Simulation summary

formula & space group & case & functional & result \\
\hline
tetragonal AgAu4Ni & P4/mmm, #123 & shear strain of +1.5% between the [100] and [001] directions & r²SCAN & mean distance to the nearest neighbour 2.756 Å; shortest distance from Ni to its first shell of neighbours 2.626 Å; longest distance from Ni to its first shell of neighbours 2.903 Å \\
rhombohedral Cu3Si2 & R-3m, #166 & shear strain of +3.38% between the [0001] and [1-100] directions & r²SCAN & mean distance to the nearest neighbour 2.451 Å; shortest distance from Cu to its first shell of neighbours 2.440 Å; longest distance from Cu to its first shell of neighbours 2.681 Å \\
orthorhombic strontium pyrotantalate & Cmcm, #63 & shear strain of +1.12% between the [100] and [001] directions & r²SCAN & mean distance to the nearest neighbour 2.041 Å; shortest distance from Sr to its first shell of neighbours 2.475 Å; longest distance from Sr to its first shell of neighbours 2.856 Å \\
PdCuS2 & Pmna & on the lattice of PtCuS2 & r²SCAN & mean distance to the nearest neighbour 2.296 Å; mean distance from the Pd site to its 4 nearest neighbours 2.327 Å \\
tetragonal ZnRuNbHf & I4/mmm, #139 & shear strain of +2.25% between the [001] and [110] directions & r²SCAN & mean distance to the nearest neighbour 2.742 Å; shortest distance from Ru to its first shell of neighbours 2.719 Å; longest distance from Ru to its first shell of neighbours 2.785 Å \\
Ga2AlPSb2 & P3m1 & +1.5% uniaxial strain along [1-100], other dimensions held & r²SCAN & mean distance to the nearest neighbour 2.518 Å; shortest distance from P to its first shell of neighbours 2.364 Å; longest distance from P to its first shell of neighbours 2.549 Å \\
Sr2MnO2F2 & I4/mmm & on the lattice of Sr2CuO2F2 & r²SCAN & mean distance to the nearest neighbour 2.246 Å; mean distance from the Mn site to its 4 nearest neighbours 1.977 Å \\
tetragonal GaRu3 & I4/mmm, #139 & in the Mn3Ga lattice & r²SCAN & mean distance to the nearest neighbour 2.643 Å; mean distance from the Ru site to its 12 nearest neighbours 2.661 Å \\
Au2HgGeTe4 & I-42m & on the lattice of Au2HgSiTe4 & r²SCAN & mean distance to the nearest neighbour 2.679 Å; mean distance from the Ge site to its 4 nearest neighbours 2.636 Å \\
orthorhombic VSi & Pnma, #62 & in the TiSi lattice & r²SCAN & mean distance to the nearest neighbour 2.491 Å; mean distance from the V site to its 7 nearest neighbours 2.612 Å \\
open-framework silicon (Si24) & Cmcm, #63 & +1.6% strain along the [010] axis, no transverse cell relaxation & HSE & mean distance to the nearest neighbour 2.361 Å; shortest distance from Si to its first shell of neighbours 2.360 Å; longest distance from Si to its first shell of neighbours 2.397 Å \\
trigonal ordered Sn1.5Si1.5Pb & P3m1, #156 & in the Sn3Ge2Si3 lattice & r²SCAN & mean distance to the nearest neighbour 2.504 Å; mean distance from the Pb site to its 4 nearest neighbours 2.578 Å \\
Mn4GaAl & Cmmm & -3.6% biaxial strain in the (001) plane, other dimensions held & r²SCAN & mean distance to the nearest neighbour 2.319 Å; shortest distance from Ga to its first shell of neighbours 2.413 Å; longest distance from Ga to its first shell of neighbours 2.751 Å \\
hexagonal Zn3Au2Y & P6/mmm, #191 & in the YNi2Zn3 lattice & r²SCAN & mean distance to the nearest neighbour 2.566 Å; mean distance from the Au site to its 6 nearest neighbours 2.492 Å \\
tetragonal PbMnAg2Te4 & I-42m, #121 & in the Ag2HgPbTe4 lattice & r²SCAN & mean distance to the nearest neighbour 2.779 Å; mean distance from the Mn site to its 4 nearest neighbours 2.726 Å \\
VPt3 & Pm-3m & +2% uniaxial strain along [111], other dimensions held & r²SCAN & mean distance to the nearest neighbour 2.756 Å; shortest distance from Pt to its first shell of neighbours 2.756 Å; longest distance from Pt to its first shell of neighbours 2.793 Å \\
tetragonal MnBaGe & P4/nmm, #129 & biaxially strained by -3% in the (100) plane & r²SCAN & mean distance to the nearest neighbour 2.845 Å; shortest distance from Ba to its first shell of neighbours 3.397 Å; longest distance from Ba to its first shell of neighbours 3.671 Å; strain normal to the (100) plane 0.271 % \\
cubic RhIrHf2 & Fm-3m, #225 & in the Y2IrRh lattice & r²SCAN & mean distance to the nearest neighbour 2.957 Å; mean distance from the Hf site to its 8 nearest neighbours 2.957 Å \\
monoclinic Ge2TeSe4S2 & C2, #5 & in the Sn2TeSe4S2 lattice & r²SCAN+rVV10 & mean distance to the nearest neighbour 2.553 Å; mean distance from the Ge site to its 6 nearest neighbours 2.572 Å \\
trigonal ordered In0.5Al1.5NAs & P3m1, #156 & +1% (11-20) biaxial strain, out-of-plane dimension fixed & GGA-PBEsol & mean distance to the nearest neighbour 2.171 Å; shortest distance from N to its first shell of neighbours 1.888 Å; longest distance from N to its first shell of neighbours 2.192 Å \\
trigonal Al3Ga2BiAs6 & P3m1, #156 & in the InGa2Al3As6 lattice & r²SCAN & mean distance to the nearest neighbour 2.453 Å; mean distance from the Bi site to its 4 nearest neighbours 2.790 Å \\
monoclinic ZnTeO4 & P2/c, #13 & in the ZnWO4 lattice & r²SCAN & mean distance to the nearest neighbour 1.912 Å; mean distance from the Te site to its 6 nearest neighbours 1.948 Å \\
tetragonal SnAlAgS4 & I-4, #82 & in the AgAlSnSe4 lattice & r²SCAN & mean distance to the nearest neighbour 2.369 Å; mean distance from the S site to its 3 nearest neighbours 2.468 Å \\
tetragonal Al4TiAg3 & P4/mmm, #123 & in the Ag3CoAl4 lattice & r²SCAN & mean distance to the nearest neighbour 2.708 Å; mean distance from the Ti site to its 8 nearest neighbours 2.715 Å \\
tetragonal ordered Cs0.5K0.5CdAs & P4mm, #99 & in the RbKCd2As2 lattice & r²SCAN & mean distance to the nearest neighbour 3.026 Å; mean distance from the Cs site to its 9 nearest neighbours 3.643 Å \\
CuAl2-type NiTa2 & I4/mcm, #140 & +2% (100) biaxial strain, out-of-plane dimension fixed & r²SCAN & mean distance to the nearest neighbour 2.588 Å; shortest distance from Ta to its first shell of neighbours 2.647 Å; longest distance from Ta to its first shell of neighbours 3.352 Å \\
Y2GeS & I-42d & on the lattice of In2GeS & r²SCAN & mean distance to the nearest neighbour 2.612 Å; mean distance from the Y site to its 4 nearest neighbours 2.624 Å \\
rhombohedral Al3ZnLa2 & R-3m, #166 & in the Sc2ZnAl3 lattice & r²SCAN & mean distance to the nearest neighbour 2.787 Å; mean distance from the La site to its 16 nearest neighbours 3.143 Å \\
tetragonal YAgCa2 & P4mm, #99 & in the Ca2MgY lattice & r²SCAN & mean distance to the nearest neighbour 3.343 Å; mean distance from the Ag site to its 12 nearest neighbours 3.422 Å \\
tetragonal NaRbS & P4/nmm, #129 & +1% strain along the [001] axis, no transverse cell relaxation & GGA-PBEsol & mean distance to the nearest neighbour 2.993 Å; shortest distance from Rb to its first shell of neighbours 3.346 Å; longest distance from Rb to its first shell of neighbours 3.549 Å \\
Ba2SrSeO6 & R-3 & on the lattice of Ba2SrTeO6 & GGA-PBEsol & mean distance to the nearest neighbour 2.122 Å; mean distance from the Se site to its 6 nearest neighbours 1.850 Å \\
tetragonal cesium tellurate & I4/mmm, #139 & in the Rb2TeO4 lattice & r²SCAN & mean distance to the nearest neighbour 2.177 Å; mean distance from the Cs site to its 9 nearest neighbours 2.966 Å \\